Calculated properties

[r²SCAN] TiAu2Cu (P4/mmm), (1 1 0) surface plane, 8.4 Å film: average DOS within approximately ±0.2 eV of the Fermi level = 0.557 states/eV per atom, spin polarization near EF = 19.88 %, largest local spin magnetic moment μ_spin = 1.069 μB
[WC] PdAuIn2 (Fm-3m), (1 1 0) surface plane, 11.7 Å film (remark: doubtful): average DOS within approximately ±0.2 eV of the Fermi level = 0.336 states/eV per atom
[HISS] Fe2Co3, (0001) surface slab, about 10 Å thick ({111} on the underlying cubic axes) (remark: not the ground state): average DOS within approximately ±0.2 eV of the Fermi level = 0.214 states/eV per atom, spin polarization near EF = -6.55 %, largest local spin magnetic moment μ_spin = 3.186 μB
[vdW-DF2] CoAg2Al2 (I4mm), (1 0 0) surface plane, 11.8 Å film: average DOS within approximately ±0.2 eV of the Fermi level = 0.487 states/eV per atom, spin polarization near EF = -5.93 %, largest local spin magnetic moment μ_spin = 1.300 μB
[r²SCAN] Sc3CoCu2 (P4/mmm), (1 1 0) surface plane, 8.9 Å film: average DOS within approximately ±0.2 eV of the Fermi level = 0.730 states/eV per atom, spin polarization near EF = 2.66 %, largest local spin magnetic moment μ_spin = 1.382 μB
[GGA-PBEsol] HfFeNiSi2 (I-4m2): average DOS within approximately ±0.2 eV of the Fermi level = 0.576 states/eV per atom, isotropic shear modulus μ (Hill approximation) = 105.3 GPa, isotropic Young's modulus in the Voigt–Reuss–Hill (VRH) scheme = 268.6 GPa, C11 = 304.4 GPa, C12 = 140.3 GPa, C13 = 141.2 GPa
[r²SCAN] GeSbTe3 (P21/m), sheet, 2 layers (remark: doubtful): average DOS within approximately ±0.2 eV of the Fermi level = 0.513 states/eV per atom
[BEEF-vdW] TaMoO4 (Cmmm), (1 0 0) surface plane, 13.9 Å film: average DOS within approximately ±0.2 eV of the Fermi level = 0.493 states/eV per atom
[r²SCAN] Nb4W3 (R-3m), (0001) surface, 13.0 Å film: average DOS within approximately ±0.2 eV of the Fermi level = 0.767 states/eV per atom
[SCAN+rVV10] RhPdZnGa, (110) surface slab, about 8 Å thick (remark: doubtful): average DOS within approximately ±0.2 eV of the Fermi level = 0.360 states/eV per atom
[HISS+SOC] Ba2SrCa (P4mm): average DOS within approximately ±0.2 eV of the Fermi level = 0.856 states/eV per atom, mean Fermi velocity ⟨vF⟩ = 2.629 10⁵ m/s
[r2SCAN+SOC] PdAu2Zn2 (R-3m), (10-11) surface, 10.8 Å film: average DOS within approximately ±0.2 eV of the Fermi level = 0.197 states/eV per atom